{"compound": "bare α-quartz SiO2(0001), closed by siloxane bridges", "system": "band of the rock of CH3 bonded to C (mixed with the C-C stretch of CH3 bonded to C; the highest in wavenumber of 4 such; 4 modes per cell) at the reacting site after the step Hf(NEtMe)4 → Hf(NEtMe)3* + NEtMe*, 1.4 nm² cell", "method": "r2SCAN+rVV10", "remark": "such values missed their lab check in r2SCAN+rVV10; the product may have lower forms", "intensity-weighted average harmonic wavenumber [cm^-1]": 1078, "harmonic frequency of the deuterated isotopologue (D replacing H) [cm^-1]": 896}
{"compound": "Si(100)-(2×1) with the dangling bond of each dimer atom saturated by H", "system": "band of the rock of CH3 bonded to C (mixed with the C-C stretch of CH3 bonded to C; the higher in wavenumber of 2 such; one mode per cell) at the reacting site after the step Si-H* + Hf(NEtMe)4 → Si-NEtMe* + HfH(NEtMe)3, in-plane cell area of 1.2 nm²", "method": "r2SCAN+rVV10", "remark": "the product may have lower forms", "vibrational frequency in the harmonic approximation [cm^-1]": 1076}